Q: What does HSE06 ΔSCF give for an O atom (bonded to 2 Si at 1.62 to 1.67 Å with an angle of 137°; 3.2 Å from the defect's centre; 0.8 Å into the amorphous SiO2 from the interface) at interstitial H (charge -1; 2.4 Å into the amorphous SiO2 from the interface) in a stack of SiO2/Si(111) (remark: atoms' shifts narrowly missed their lab check; one small model of the interface; a bond of the stack has broken)?
A: The core-level O 1s binding-energy shift (relative to the same atom without the defect) is -0.35 eV.

Task: estimate the PBE0-D3(BJ) on r2SCAN+rVV10 geometries result for one triplet O2 molecule in GeS2 with an amorphous structure (at one cell's bottleneck, centred 2.51 Å from the nearest atom of the undisturbed glass, closest contact O to S 3.06 Å) (remark: not checked against measurements; a learned potential made the glass; the search can miss sites where the gas takes an electron or reacts).
Answer: barrier to permeation (highest point of the easiest path through the glass, relative to the free gas) 0.29 eV and barrier to diffusion (highest point of the easiest path through the glass, relative to the lowest site) 0.38 eV

Q: What does transition-state theory on RPBE with r2SCAN+rVV10's prefactor give for a single W adatom at a B step (with a triangular microfacet) of Mg(0001) (remark: the same calculation in r2SCAN+rVV10 missed its lab check on barriers; the adatom is metastable, as it's lower once it enters or rearranges the surface; functionals disagree on its spin; the prefactor is assumed, and may be tenfold off; only a scale, as the barrier is under 3 kT)?
A: The rate per path of descending the step by exchange (25 °C) is 5.6e+11 s⁻¹, the rate per path of descending the step by exchange (100 °C) is 6.5e+11 s⁻¹, the rate per path of descending the step by exchange (250 °C) is 7.7e+11 s⁻¹ and the rate per path of descending the step by exchange (400 °C) is 8.4e+11 s⁻¹.

Task: estimate the DFT-HSE06 result for tin substituting for magnesium in MgO in Fm-3m (charge +1, spin 1/2, about Oh symmetry, nucleus: Mg with 6 O at 2.09 to 2.11 Å, 5.96 Å from the atom with the most spin, mean of 12 alike) (remark: this charge is never the stable one; the isotropic part lacks core polarization).
Answer: principal ²⁵Mg hyperfine value (smallest in size) -0.56 MHz, principal ²⁵Mg hyperfine value (middle in size) -0.57 MHz and principal ²⁵Mg hyperfine value (largest in size) -0.63 MHz

Task: estimate the ωB97M-V/SMD//B3LYP-D4 with 12 explicit outer waters result for the conversion of [FeCl3(H2O)3] to [FeCl3(OH)(H2O)]⁻ in water by H⁺ dissociation coupled with H2O elimination (remark: this method missed its lab check; the method's mean absolute error on like measurements is 1.6 log units).
Answer: pKa at 25 °C 7.0 and standard Gibbs energy of reaction at 25 °C 40.0 kJ/mol

Task: estimate the r2SCAN+rVV10 result for the band of the Si-O stretch of OH bonded to Hf and Si (one mode per cell) at the reacting site before the step O-HfCl3* + HCOOH → O-HfCl2(O2CH)* + HCl (earlier: HfCl4 binds at O-H and loses Cl as HCl) on α-cristobalite SiO2(101) with 4.9 single silanols per nm² (1.6 nm² cell) (remark: not checked against measurements; less sure, as it couples to atoms that were held).
Answer: infrared intensity (per cell, field normal to the surface) 30 km/mol

Q: What does ωB97X-D3(BJ) give for the gas-phase abstraction Rh(MeCp)(chd) + OH → Rh(cyclo[C(CH2)CHCHCHCH])(chd) + H2O (chd: 1,3-cyclohexadiene)?
A: The Hirshfeld charge on the Rh in the first product is 0.33 e, the O-H distance (new bond in the second product) is 0.96 Å, the O-H Mayer bond order (new bond in the second product) is 1.00 and the Hirshfeld charge on the O in the second product is -0.33 e.

Q: What does DFT-r2SCAN give for Ni in Fm-3m (in tension along [211], other stresses relaxed) (remark: past the first instability in PBEsol)?
A: The true tensile stress (at 25% tensile strain) is 26.5 GPa.

Q: What does r2SCAN+rVV10 give for a substrate-free HfO2 film with a thickness of 6 cation layers, cut parallel to the (100) plane of the polar Pca21 crystal (polar axis c, 1×2 cell, bare, doped with 2 In for Hf and 1 O vacancy per 51 Å² cell, dopants in the second cation layer) (remark: not checked against measurements; the k-mesh can miss a band edge)?
A: The ionisation energy (face near the dopants) is 7.31 eV, the ionisation energy (far face) is 7.67 eV, the electron affinity (face near the dopants) is 3.97 eV, the electron affinity (far face) is 4.34 eV and the theoretical band gap (counting any surface states) is 3.3 eV.

Q: What does TASK give for oxygen interstitial near the heterointerface of an amorphous ZrO2 film on amorphous Al2O3 (0.9 Å into the amorphous Al2O3 from interface 1, bonded to 2 Al + 1 Zr at charge +2, bonded to 3 Al at charge -2) (remark: one site in one model; a metastable level in HSE06; the defect moves or rebonds away from this site; not converged with the cell's size; the same calculation in HSE06 missed its lab check)?
A: The transition level above valence band of amorphous ZrO2 (+2/+1) is 0.72 eV and the transition level above valence band of amorphous ZrO2 (+1/0) is 0.32 eV.

Q: What does r2SCAN molecular dynamics give for one impact of a neutral 15 eV Ar atom on p(2×2)-reconstructed clean Ge(100) with buckled dimers (incident along the normal, aimed at a point 0.1 Å from the middle of the widest gap between the top atoms, on a line that passes 1.88 Å from Ge 1.6 Å below the top and 0.26 Å from Ge 3.0 Å below the top, slab at 0 K) (remark: not checked against measurements; one trajectory, not a mean)?
A: The number of the slab's bonds left broken is 0.00.

Q: What does transition-state theory with Eckart tunneling on r2SCAN-D4//ωB97X-D3(BJ) give for the bimolecular gas-phase exchange TaH(CH3)3Cl + SiH4 → TaH2(CH3)3 + SiH3Cl (remark: not checked against measurements)?
A: The log10 of the rate constant in cm³ molecule⁻¹ s⁻¹ (100 °C, high-pressure limit) is -25.7, the log10 of the rate constant in cm³ molecule⁻¹ s⁻¹ (200 °C, high-pressure limit) is -23.2, the log10 of the rate constant in cm³ molecule⁻¹ s⁻¹ (300 °C, high-pressure limit) is -21.5 and the log10 of the rate constant in cm³ molecule⁻¹ s⁻¹ (400 °C, high-pressure limit) is -20.3.